{"compound": "Si2N2O film on the Si(001) substrate", "system": "N atom (bonded to 3 Si at 1.69 to 1.83 Å; 3.5 Å from the defect's centre; 0.3 Å into the Si from the interface) at an N vacancy (charge +1; 3.2 Å into the amorphous Si2N2O from the interface) in a stack", "method": "PBEsol ΔSCF on HSE06 geometries", "remark": "atoms' shifts narrowly missed their lab check; one small model of the interface; includes this model's interface dipole", "core-level N 1s binding-energy shift (relative to the mean line inside the amorphous Si2N2O without the defect) [eV]": 0.56, "initial-state part of the N 1s shift (relative to the mean line inside the amorphous Si2N2O without the defect) [eV]": 1.33, "final-state (screening) part of the N 1s shift (relative to the mean line inside the amorphous Si2N2O without the defect) [eV]": -0.77}
{"compound": "a-Al2O3 (7.2 OH/nm²)", "system": "N atom (in C16H41N4Ta; bonded to 2 C and Ta) of reacted Ta(NtBu)(NEt2)3 (turned into C16H41N4Ta (with H2 from the slab, on O)), adsorbed at an areal density of 0.45/nm²", "method": "PBEsol ΔSCF on r2SCAN+rVV10 geometries", "remark": "not checked against measurements; one small patch, and a learned potential made the glass; the surface is metastable, as it has a lower form; other products may be lower", "core-level N 1s binding-energy shift (relative to N bonded to 2 C and Ta in gaseous Ta(NtBu)(NEt2)3) [eV]": 0.72}
{"compound": "coherent epitaxial film of Al0.25Ga0.75N on the (0001) surface of GaN", "system": "N atom (bonded to 1 Al at 1.89 Å and 3 Ga at 1.95 to 1.96 Å; 3.3 Å from the defect's centre; 4.1 Å into the Al0.25Ga0.75N from the interface at the N face (000-1) of GaN) at an N vacancy (charge 0; spin moment 1 μB; 4.1 Å into the Al0.25Ga0.75N from the interface at the N face (000-1) of GaN) in a stack", "method": "HSE06 ΔSCF", "remark": "atoms' shifts narrowly missed their lab check; one small model of the interface; the alloy is an ordered stand-in; the mean of any spin-split line", "core-level N 1s binding-energy shift (relative to the same atom without the defect) [eV]": -0.19}
{"compound": "monoclinic ZrO2", "space_group": "P21/c", "system": "N on O's site next to Ti on Zr's site, charge -1, on the O site with 4 Zr at 2.15 to 2.27 Å, atom: N with 1 Ti at 1.94 Å and 3 Zr at 2.17 to 2.29 Å, part of the defect", "method": "PBEsol ΔSCF on r2SCAN geometries", "remark": "such values missed their lab check", "core-level N 1s binding-energy shift (relative to N on O's site at charge -1) [eV]": 0.15}